WZr2TiN2 (Amm2)
functional: LAK
remark: doubtful: it includes the strain energy of another functional's geometry
enthalpy of formation: -0.98 eV per atom

Al3BP3Sb (Pmm2)
functional: DFT-PBEsol
enthalpy of formation: -0.19 eV per atom

orthorhombic silver indium selenide (Pmn21)
functional: LAK
remark: doubtful: it includes the strain energy of another functional's geometry
enthalpy of formation: -0.53 eV per atom
measured: AgInSe2 (I-42d): formation enthalpy = -241.8 kJ/mol

tetragonal BaPbSe2 (P4/mmm)
functional: WC
enthalpy of formation: -1.41 eV per atom

Sr2MgZn (P4/mmm)
functional: PBEsol+SOC
enthalpy of formation: -0.10 eV per atom

monoclinic scandium arsenate (P21/c)
functional: WC
remark: doubtful: it includes the strain energy of another functional's geometry
enthalpy of formation: -2.29 eV per atom

trigonal NaGeSb (P3m1)
functional: vdW-DF3-opt2
enthalpy of formation: -0.19 eV per atom

rhombohedral Y2BiTe (R-3m)
functional: SevenNet-l3i5 (machine-learned potential)
enthalpy of formation: -1.14 eV per atom

CaMg2H6 (P4/mmm)
functional: vdW-DF-C09
enthalpy of formation: -0.42 eV per atom

hexagonal Zr3C2As (P63/mmc)
functional: DFT-PBEsol
enthalpy of formation: -1.04 eV per atom

tetragonal LaY2TiO (P4/mmm)
functional: SCAN
enthalpy of formation: -1.15 eV per atom

monoclinic MgIn2GeN4 (Pm)
functional: SevenNet-0 (machine-learned potential)
enthalpy of formation: -0.19 eV per atom

Mg4SSe2Te (R3m)
functional: DFT-HSE06
enthalpy of formation: -1.33 eV per atom

orthorhombic ordered AgAuTe0.5Se0.5 (Cmm2)
functional: r2SCAN+D3(BJ)
enthalpy of formation: -0.05 eV per atom

orthorhombic GaAlBN3 (Imm2)
functional: RPA@r2SCAN
enthalpy of formation: -0.87 eV per atom

NiCu3 (Pm-3m)
functional: DFT (LDA)
enthalpy of formation: 0.01 eV per atom